Calculated properties

tetragonal (P4mm) BaTiO3(001) sandwiched between SrO-terminated SrRuO3(001) electrodes under short-circuit conditions, 21 cation planes thick, ending in TiO2, cubic perovskite SrRuO3 strained to fit the film, abrupt single-domain model, planes counted from the interface that the polarization points away from | r2SCAN+rVV10 (remark: not checked against measurements) | local density of states at the Fermi energy in cation plane 13 1.3e-06 per eV per cation | local density of states at the Fermi energy in cation plane 14 1.1e-07 per eV per cation | local density of states at the Fermi energy in cation plane 15 1.9e-05 per eV per cation | local density of states at the Fermi energy in cation plane 16 1.7e-06 per eV per cation | local density of states at the Fermi energy in cation plane 17 0.00028 per eV per cation | local density of states at the Fermi energy in cation plane 18 3e-05 per eV per cation
short-circuited Pt/PbTiO3/Pt heterostructure (tetragonal P4mm film, all layers (001)-oriented), 17 cation planes thick, ending in TiO2, fcc Pt strained to fit the film, abrupt single-domain model, with Sn in place of all the outermost cations at its top interface, polarized toward the top interface, planes counted from the interface that the polarization points away from | r2SCAN+rVV10 (remark: not checked against measurements) | local density of states at the Fermi energy in cation plane 13 0.0039 per eV per cation | local density of states at the Fermi energy in cation plane 14 0.057 per eV per cation | local density of states at the Fermi energy in cation plane 15 0.012 per eV per cation | local density of states at the Fermi energy in cation plane 16 0.12 per eV per cation | local density of states at the Fermi energy in cation plane 17 0.069 per eV per cation